DFT results

We ran r²SCAN+rVV10 on Mg<sub>2</sub>Bi (space group P4/nmm) and found that its mean Bader basin volume (Mg) is 9.7 Å³ and its mean Bader basin volume (Bi) is 56.8 Å³. We ran r2SCAN meta-GGA on Er2O2Se (space group P-3m1) and found that its energy of formation is -3.48 eV/atom. We ran r²SCAN+U on CaIn2CrF6 (space group Pmmn) and found that its Curie Weiss temperature is -3.1 K. We ran r²SCAN+rVV10 on La<sub>6</sub>Sb<sub>3</sub>As<sub>2</sub>P (space group C2/m) and found that its resistivity times mean free path along worst axis is 251 ×10⁻¹⁶ Ω m². We ran r²SCAN + spin-orbit coupling on C₁₃H₁₉AlCl₂N₂ (space group C2/c, monoclinic) and found that its valence spin splitting is 0.00 meV, its valence spin splitting coefficient α is 0.00 eV Å, its conduction spin splitting is 0.00 meV and its conduction spin splitting coefficient α is 0.00 eV Å. When C6H4Cl2N2Ni (space group Pnma) is calculated with r²SCAN+rVV10, the largest spin moment within a sphere is 1.57 μB, the mean spin splitting in the top 1 eV of filled states is 0.001 eV, the mean spin splitting in the bottom 1 eV of empty states is 0.001 eV and the best other order less best altermagnet is 0.1 meV per magnetic atom. We ran r²SCAN+rVV10 on SrPdZrTe<sub>3</sub> (space group P2<sub>1</sub>/m) and found that its resistivity times mean free path along worst axis is 450 ×10⁻¹⁶ Ω m². We ran r2SCAN meta-GGA on Hf<sub>3</sub>Ti<sub>2</sub>Rh<sub>3</sub> (space group Immm) and found that its energy of formation is -0.70 eV/atom.